AgBr6K5 (space group C2/m, no. 12) by r2SCAN+rVV10 → E_hull 27 meV atom⁻¹, E_coh per atom 3.08 eV atom⁻¹, density ρ 3.32 g/cc
Bi2HLiSr3 (space group Pnma, no. 62) by r2SCAN+rVV10 → cell volume per atom 29 Å3/atom
Sc5RhAu4 (space group P4/mmm) by DFT-r2SCAN → position of the reflectivity dip 480 nm, reflectance at the dip minimum 24 %
Ca2RhIrZn (space group Imm2) by DFT-r2SCAN → shortest Ir–Zn bond length 2.55 Å, shortest Rh–Ir bond length 2.56 Å, shortest Ca–Ir bond length 3.02 Å
Cs2PuI2Cl4 (space group C2/m) by r2SCAN+U → average Bader volume of Cs 41.2 Å3, average Bader volume of Pu 18.8 Å3, average Bader volume of I 52.9 Å3, average Bader volume of Cl 36.5 Å3
P3Pd2Sr3 (space group Cmcm, no. 63) by DFT-r2SCAN → imaginary dielectric function ε_2 (interband only) at 0.5 eV 11, imaginary dielectric function ε_2 (interband only) at 0.75 eV 3.5, imaginary dielectric function ε_2 (interband only) at 1 eV 3.3, imaginary dielectric function ε_2 (interband only) at 1.25 eV 5.2, imaginary dielectric function ε_2 (interband only) at 1.5 eV 7.9, imaginary dielectric function ε_2 (interband only) at 2 eV 8.4
C8H9BO5 (space group P-1, no. 2) by DFT-HSE06 → computed VBM–CBM gap 4.2 eV
AcCeCs2S4 (space group P2/m, no. 10) by r2SCAN+rVV10 → ΔE_f -2.2 eV atom⁻¹
double perovskite GdNbO6Sr2 by r2SCAN shifted to the HSE06 gap → absorption threshold for vertical transitions at α = 1 μm⁻¹ 4.91 eV, computed optical absorption onset relative to E_g 0.19 eV, absorption threshold for vertical transitions at α = 10 μm⁻¹ 5.34 eV, direct optical absorption coefficient α at λ = 589 nm 0.00 per μm, theoretical maximum power conversion efficiency of a 0.5 μm thick solar cell from direct absorption 0.0 %
C13H3BBr6F2N2S (space group P-1) by DFT-HSE06 → computed VBM–CBM gap 1.9 eV
Bi2Eu2OSr2 (space group I4/mmm, no. 139) by r2SCAN+rVV10 → occupation n_5d per Eu atom 1.4, centre of gravity of the occupied Eu 5d states with respect to the Fermi energy -3.55 eV, occupation n_4f per Eu atom 6.9, centre of gravity of the occupied Eu 4f states with respect to the Fermi energy -0.41 eV, occupation n_6s per Bi atom 1.7, centre of gravity of the occupied Bi 6s states with respect to the Fermi energy -10.95 eV
TlGeS2 (space group Pnma) by r2SCAN+rVV10 shifted to the HSE06 gap → refractive index for 589 nm light polarised parallel to the a-axis 3.02, refractive index at 589 nm for light polarized along b 2.87, refractive index along the c axis at 589 nm 3.12
Ag2AlZn (space group P2/m, no. 10) by DFT-r2SCAN → reflectivity at 450 nm 72 %, reflectivity at 550 nm 74 %, reflectivity at 633 nm 73 %, reflectivity at 650 nm 72 %
half-Heusler BiErPt by DFT-r2SCAN → real part of the relative permittivity at 633 nm 17, imaginary part of the dielectric function at 633 nm 19
MnO8Sb2Ti (space group Cmmm, no. 65) by DFT-HSE06 → computed min. direct gap 1.80 eV, computed band gap with SOC 1.68 eV
BiInS2Se (space group P2_1/m, no. 11) by r2SCAN+rVV10 → occupation n_6s per Bi atom 1.9, centroid of the occupied Bi 6s PDOS (E_VBM = 0) -9.92 eV, occupation n_6p per Bi atom 2.2, occupation n_5s per In atom 1.0, centroid of the occupied In 5s PDOS (E_VBM = 0) -5.72 eV, occupation n_5p per In atom 1.6
ScMn2Al10 (space group Cmcm) by DFT-r2SCAN → elastic constant C44 61.9 GPa, elastic constant C55 45.8 GPa, elastic constant C66 42.5 GPa
ZrTiS4 (space group P2/m) by r2SCAN+rVV10 → elastic constant C11 150 GPa, elastic constant C12 29.8 GPa, elastic constant C13 9.2 GPa, elastic constant C22 149 GPa, elastic constant C23 9.0 GPa, elastic constant C33 39.3 GPa
Sm3Co6Sn5 (space group Immm) by DFT-r2SCAN → net magnetic moment excluding 4f moments 0.00 μB per formula unit
CoRh (space group Pmma) by DFT-r2SCAN → ΔE_f 0.0 eV atom⁻¹
MnO8S2 (space group C2/m, no. 12) by r2SCAN+U+rVV10 → occupation n_3d per Mn atom 4.8, centroid of the occupied Mn 3d PDOS (E_VBM = 0) -3.93 eV, occupation n_3p per S atom 1.2, centroid of the occupied S 3p PDOS (E_VBM = 0) -5.97 eV, occupation n_2p per O atom 4.8, centroid of the occupied O 2p PDOS (E_VBM = 0) -2.86 eV
Au2Sr (space group I4_1/amd, no. 141) by DFT-r2SCAN → plasma energy 4.20 eV, square root of the mean-square Fermi velocity 7.25 ×10⁵ m/s, bulk resistivity × electron mean free path 21.3 ×10⁻¹⁶ Ω m², smallest principal plasma frequency 3.54 eV, largest principal plasma frequency 5.29 eV, product of bulk resistivity and mean free path (ρ_0λ) along the optimal axis 12.9 ×10⁻¹⁶ Ω m²
SrCuScTe3 (space group Cmcm) by r2SCAN+rVV10 → shortest Cu–Te bond length 2.60 Å, shortest Sc–Te bond length 2.94 Å, shortest Sr–Te bond length 3.33 Å
LaNi9Zr2 (space group R-3m, no. 166) by DFT-r2SCAN → K_0 166 GPa